We ran HSE06 on CaLa2S2F4 (I4/mmm) and found that its calculated minimum direct energy gap is 2.66 eV and its calculated energy gap including spin-orbit interaction is 2.61 eV.
We ran r2SCAN+rVV10 on Sr2CaSbN (P4/mmm) and found that its calculated spin-orbit-corrected direct band-gap energy is 0.37 eV.
We ran r2SCAN on Sc4HfZr3N8 (R-3m) and found that its Hf–N nearest-neighbor distance is 2.25 Å, its Sc–N nearest-neighbor distance is 2.26 Å and its Zr–N nearest-neighbor distance is 2.27 Å.
When K4YPu3O12 (I4/mmm) is calculated with r2SCAN, the conduction-band density-of-states effective mass is 5.3 mₑ, the conduction band effective density of states Nc at room temperature is 3.1e+20 cm⁻³, the spacing of the two lowest conduction bands in the spin channel of the CBM is 0.02 eV, the energy distance to the bottom of the conduction band of opposite spin is 0.17 eV, the hole eff. mass is 4.0 mₑ and the hole DOS effective mass is 5.9 mₑ.
We ran r2SCAN+rVV10 on BaCuTaS4 (P2_1/m) and found that its Cu quadrupolar coupling constant CQ (absolute value) is 14.8 MHz, its frequency of the uppermost Cu NQR line is 7.42 MHz, its EFG Vzz (Ta) is -16.1 ×10²¹ V/m², its ηQ(Ta) is 0.37, its Ta quadrupolar coupling constant CQ (absolute value) is 1235 MHz and its frequency of the uppermost Ta NQR line is 261 MHz.
We ran r2SCAN on CrPd6Zn5 (Cmmm) and found that its ρλ along the worst axis is 36.2 ×10⁻¹⁶ Ω m².
We ran r2SCAN on PtAu2Sn3 (R-3c) and found that its Sn 5p electron count per atom (filled states) is 2.6 and its occupied Sn 5p band center relative to the Fermi level is -3.58 eV.
When Ac(CN2)Cl (P2_1/m) is calculated with r2SCAN, the hole mass along the a-axis is 0.62 mₑ, the hole effective mass along b is 2.3 mₑ and the mh* (⊥ ab plane) is 32 mₑ.
We ran r2SCAN+rVV10 shifted to the HSE06 gap on UI3Br (Cmcm) and found that its n∞ is 2.03, its ion-clamped dielectric constant is 4.14, its 589 nm refractive index is 2.13, its zero-frequency electronic birefringence Δn(0) is 0.150, its birefringence Δn at 589 nm is 0.187 and its E_onset (direct absorption, α = 1/μm) is 2.92 eV.
When In5Se (P4/mmm) is calculated with r2SCAN, the reflectivity for light of wavelength 450 nm is 78 %, the reflectivity for light of wavelength 550 nm is 78 %, the reflectivity for light of wavelength 633 nm is 80 % and the reflectivity for light of wavelength 650 nm is 81 %.
We ran r2SCAN+rVV10 on BaCuSiTe3 (Pc) and found that its bulk elastic modulus is 27 GPa.
When CsAgIn2I8 (P-3) is calculated with r2SCAN+rVV10, the EFG Vzz (Cs) is 0.102 ×10²¹ V/m², the ηQ(Cs) is 0.00, the Cs quadrupolar coupling constant CQ (absolute value) is 0.0085 MHz, the frequency of the uppermost Cs NQR line is 0.0018 MHz, the EFG Vzz (Ag) is -0.70 ×10²¹ V/m² and the ηQ(Ag) is 0.00.